DFT results

* GaAlAg$_6$Mg$_8$ (I4/mmm, tetragonal): AM05 (remark: doubtful: it includes the strain energy of another functional's geometry) ΔH$_{mix}$ relative to Mg$_4$Ag$_3$Ga (P4/mmm) and Mg$_4$Ag$_3$Al (P4/mmm) 1.795 meV per atom